Crystal & Space group & System & Method & Remark & Result \\
\hline
(100)-oriented Nb$_2$WTiO$_8$ surface & No. 65 & 6.8 Å film & r²SCAN & - & average nearest-neighbor distance 1.919 angstrom; film thickness (nucleus to nucleus) 6.307 angstrom; shortest nearest-neighbor distance 1.826 angstrom \\
(010)-oriented Fe$_3$B surface & No. 62 & 9.8 Å film & DFT-LDA & - & calculated bandgap 0.00 eV \\
CrMn$_2$Si & No. 123 & - & MACE-MPA-0 (machine-learned potential) & - & cell volume per atom 11.0 Å^3/atom \\
(10$\bar{1}$0)-oriented SrCa$_2$MgAu$_4$ surface & No. 166 & 5.7 Å film & r2SCAN+D3(BJ)-ATM & doubtful & mean density of states in a window of roughly ±0.2 eV centred on E$_F$ 0.599 states/eV per atom \\
Pt$_3$Te$_2$Se & No. 155 & - & SCAN & doubtful: it includes the strain energy of another functional's geometry & mixing enthalpy with respect to P63/mmc PtTe and P63/mmc PtSe -1.586 meV per atom \\
ZrPd$_2$Zn$_2$ & - & thin film exposing the (100) face, about 11 Å thick (on the ordered crystal's own axes), with Pt for the outermost Pd & HSE & - & E$_{vac}$ − E$_F$ 4.53 eV \\
Hf$_2$S$_2$SeTe & No. 6 & free-standing 2D crystal, 1 layer & r2SCAN+D3(BJ) & - & calculated direct band gap 0.335 eV \\
CaV$_2$O$_6$ & No. 12 & Re-on-vanadium substitution ($\mathrm{Re_{V}}$), 16.7% Re & TPSS & - & highest spin magnetic moment among all atomic sites 0.732 μ_B \\